Calculated properties

amorphous indium-zinc oxide (1:2 In:Zn), Zn atom (bonded to 4 O at 1.95 to 1.98 Å), defect-free quenched configuration #4 by r²SCAN with semicore states (remark: such values missed their lab check; a learned potential made the glass) → zinc-67 quadrupolar coupling C_Q -11.1 MHz